Computed values

formula & space group & case & functional & remark & result \\
\hline
TiWNiAl$_5$ & P2 & +1.5% uniaxial strain along [010] & BEEF-vdW & - & average DOS within approximately ±0.2 eV of the Fermi level 0.634 states/eV per atom; energy relative to the unstrained structure 2.736 meV/atom; stress along the uniaxial loading direction (positive for tension) 3.897 GPa \\
HfFeAl$_5$ & P4/mmm & at 10 GPa & PBEsol & - & average DOS within approximately ±0.2 eV of the Fermi level 0.367 states/eV per atom \\
Sn$_4$CGe$_3$ & P3m1 & +1.8% shear strain between [0001] and [1-100] & rev-vdW-DF2 & doubtful & average DOS within approximately ±0.2 eV of the Fermi level 0.261 states/eV per atom \\
AuNi$_2$InSn$_4$ & P$\bar{3}$m1 & -0.5% biaxial strain in the (11-20) plane & optB88-vdW & - & average DOS within approximately ±0.2 eV of the Fermi level 0.420 states/eV per atom \\